An added Ag atom (bonded to 3 O at 2.18 to 2.35 Å and 1 Zn at 2.59 Å; 0.5 Å into the amorphous In3GaZn2O8 from the interface) at interstitial Ag (charge +1; 0.5 Å into the amorphous In3GaZn2O8 from the interface) in a stack of amorphous HfO2 on amorphous In3GaZn2O8 was studied in r²SCAN ΔSCF on HSE06 geometries (remark: atoms' shifts narrowly missed their lab check; one small model of the interface; includes a wider rearrangement of the stack; atoms move off their sites), where its difference of the Ag 3d binding energy from that of gaseous AgCl (the solid's counted from the valence band maximum of amorphous In3GaZn2O8, and the gas's from the vacuum level) equals -9.46 eV.